With r²SCAN, we obtain for LaCoAl (space group C2/m) a reflectance at a wavelength of 450 nm of 51 %, a reflectance at a wavelength of 550 nm of 50 %, a reflectance at a wavelength of 633 nm of 49 % and a reflectance at a wavelength of 650 nm of 50 %. Calculations on Ca3Ga11 (space group Immm) with r²SCAN yield a reflectance at a wavelength of 450 nm of 67 %, a reflectance at a wavelength of 550 nm of 63 %, a reflectance at a wavelength of 633 nm of 63 % and a reflectance at a wavelength of 650 nm of 63 %. Calculations on NdS2 (space group P4/nmm) with r²SCAN yield a reflectance at a wavelength of 450 nm of 13 %, a reflectance at a wavelength of 550 nm of 32 %, a reflectance at a wavelength of 633 nm of 53 % and a reflectance at a wavelength of 650 nm of 56 %. Calculations on tetragonal Ba2Au3Zn4In (space group P-4m2, tetragonal) with r²SCAN yield a reflectance at a wavelength of 450 nm of 59 %, a reflectance at a wavelength of 550 nm of 64 %, a reflectance at a wavelength of 633 nm of 67 % and a reflectance at a wavelength of 650 nm of 66 %. With r²SCAN, we obtain for cubic MgHfNi2 (space group Fm-3m, cubic) a reflectance at a wavelength of 450 nm of 40 %, a reflectance at a wavelength of 550 nm of 39 %, a reflectance at a wavelength of 633 nm of 39 % and a reflectance at a wavelength of 650 nm of 38 %. With r²SCAN, we obtain for tetragonal YIrSi3 (space group I4mm, tetragonal) a reflectance at a wavelength of 450 nm of 55 %, a reflectance at a wavelength of 550 nm of 53 %, a reflectance at a wavelength of 633 nm of 56 % and a reflectance at a wavelength of 650 nm of 56 %. With r²SCAN, we obtain for tetragonal Sr4In2N (space group I41/amd, tetragonal) a reflectance at a wavelength of 450 nm of 50 %, a reflectance at a wavelength of 550 nm of 47 %, a reflectance at a wavelength of 633 nm of 49 % and a reflectance at a wavelength of 650 nm of 49 %. Calculations on tetragonal Sr2Pd4Ga3Al (space group P-4m2, tetragonal) with r²SCAN yield a reflectance at a wavelength of 450 nm of 57 %, a reflectance at a wavelength of 550 nm of 70 %, a reflectance at a wavelength of 633 nm of 72 % and a reflectance at a wavelength of 650 nm of 73 %.